compound  space group  case  theory  result
H₂SO₃  P1  same cell size and shape as H₂SeO₃  r²SCAN+D3(BJ)  mean distance to the nearest neighbour 1.157 Å; mean distance from the S site to its 3 nearest neighbours 1.560 Å
BaSrF₄  P4/nmm  +1% biaxial (001) strain at constant perpendicular cell length  DFT (PBEsol)  mean distance to the nearest neighbour 2.579 Å; shortest distance from Sr to its first shell of neighbours 2.546 Å; longest distance from Sr to its first shell of neighbours 2.551 Å
NiZn₅O₆  P3m1  +2% biaxial (0001) strain at constant perpendicular cell length  DFT (PBEsol)  mean distance to the nearest neighbour 1.987 Å; shortest distance from Zn to its first shell of neighbours 1.994 Å; longest distance from Zn to its first shell of neighbours 2.023 Å
MgCd₃S₂Se₂  P3m1  same cell size and shape as MgZn₃S₂Se₂  DFT (PBEsol)  mean distance to the nearest neighbour 2.393 Å; mean distance from the Cd site to its 4 nearest neighbours 2.447 Å